{"compound": "Mg3Ni2Ga9", "space_group": "Immm", "method": "DFT (r2SCAN)", "interband ε2 (3 eV)": 22, "interband ε2 (5 eV)": 6.3}
{"compound": "LaRh₅SbP₂", "space_group": "P4/mmm, no. 123", "method": "DFT (r2SCAN)", "interband ε2 (3 eV)": 13, "interband ε2 (5 eV)": 7.3}
{"compound": "Ti2Rh2Cu2InAl", "space_group": "P-4m2", "method": "DFT (r2SCAN)", "interband ε2 (3 eV)": 17, "interband ε2 (5 eV)": 8.9}
{"compound": "Ta-Ru-Rh compound Ta₆Ru₅Rh", "space_group": "C2/m, no. 12", "method": "DFT (r2SCAN)", "interband ε2 (0.5 eV)": 71, "interband ε2 (0.75 eV)": 44, "interband ε2 (1 eV)": 37, "interband ε2 (1.25 eV)": 29, "interband ε2 (1.5 eV)": 29, "interband ε2 (2 eV)": 30}
{"compound": "Ca-Pd-Au compound Ca₄PdAu", "space_group": "C2/c, no. 15", "method": "DFT (r2SCAN)", "interband ε2 (3 eV)": 2.9, "interband ε2 (5 eV)": 3.6}
{"compound": "Ca-Rh-Cu compound Ca₄RhCu", "space_group": "C2/c, no. 15", "method": "DFT (r2SCAN)", "interband ε2 (3 eV)": 5.7, "interband ε2 (5 eV)": 3.2}
{"compound": "Ag-Zn-Ga compound Ag₂Zn₅Ga₅", "space_group": "C2/m, no. 12", "method": "DFT (r2SCAN)", "interband ε2 (3 eV)": 10, "interband ε2 (5 eV)": 2.2}
{"compound": "C40 NbSi2", "space_group": "P6222", "method": "DFT (r2SCAN)", "interband ε2 (0.5 eV)": 37, "interband ε2 (0.75 eV)": 11, "interband ε2 (1 eV)": 11, "interband ε2 (1.25 eV)": 13, "interband ε2 (1.5 eV)": 17, "interband ε2 (2 eV)": 17}
{"compound": "Ta-Cu-Zn compound TaCu₂Zn₃", "space_group": "P4/mmm, no. 123", "method": "DFT (r2SCAN)", "interband ε2 (3 eV)": 13, "interband ε2 (5 eV)": 8.2}
{"compound": "Ba-La-Ag compound Ba₃LaAg₄", "space_group": "P4/mmm, no. 123", "method": "DFT (r2SCAN)", "interband ε2 (3 eV)": 8.7, "interband ε2 (5 eV)": 4.6}
{"compound": "Hf4ZnGe", "space_group": "P4/mcc", "method": "DFT (r2SCAN)", "interband ε2 (3 eV)": 13, "interband ε2 (5 eV)": 7.9}
{"compound": "Ca-Y-Pd-Al compound CaYPd₂Al₄", "space_group": "Amm2, no. 38", "method": "DFT (r2SCAN)", "interband ε2 (0.5 eV)": 64, "interband ε2 (0.75 eV)": 44, "interband ε2 (1 eV)": 26, "interband ε2 (1.25 eV)": 16, "interband ε2 (1.5 eV)": 20, "interband ε2 (2 eV)": 17}
{"compound": "calcium iridium nitride (CaIrN)", "space_group": "P4₂/mmc, no. 131", "method": "DFT (r2SCAN)", "interband ε2 (3 eV)": 12, "interband ε2 (5 eV)": 4.0}
{"compound": "Zr-Pt-Zn compound ZrPtZn₅", "space_group": "P4/mmm, no. 123", "method": "DFT (r2SCAN)", "interband ε2 (3 eV)": 13, "interband ε2 (5 eV)": 8.0}
{"compound": "La-Pd-Ga compound La₂Pd₄Ga₅", "space_group": "Fmmm, no. 69", "method": "DFT (r2SCAN)", "interband ε2 (3 eV)": 11, "interband ε2 (5 eV)": 8.6}
{"compound": "Ir-Cu-Zn compound IrCu₄Zn₅", "space_group": "P4/mmm, no. 123", "method": "DFT (r2SCAN)", "interband ε2 (3 eV)": 7.7, "interband ε2 (5 eV)": 7.4}